First-principles data

At the r2SCAN+rVV10 level, an unsupported 6-cation-layer HfO2 (101) slab cleaved from the tetragonal P42/nmc phase (bare slab with 1 Mg replacing Hf in the second cation layer and 1 oxygen vacancy per 45 Å² in-plane cell, indices in the 3.6 × 3.6 × 5.2 Å basis) (remark: not checked against measurements; the doped film is only metastable) shows a solution energy (taking up rock-salt MgO and giving off monoclinic HfO2) of 0.542 eV per Mg and a doping-induced change in the vacuum level difference (dopant-side surface minus opposite surface) of -0.69 eV.

According to LDA on r2SCAN+rVV10 geometries, an unsupported ultrathin film of alpha-phase Al2O3 (corundum, R-3c) consisting of 8 cation layers parallel to (10-10) (indexed on a 4.8 × 4.8 × 13.0 Å cell, 2×1 cell, bare, doped with 2 Mg for Al and 1 O vacancy per 123 Å² cell, dopants in the middle layers) (remark: not checked against measurements) has a solution energy (taking up rock-salt MgO and giving off corundum) of 0.858 eV per Mg and a doping-induced change in vacuum-level offset (absolute value) of 0.08 eV.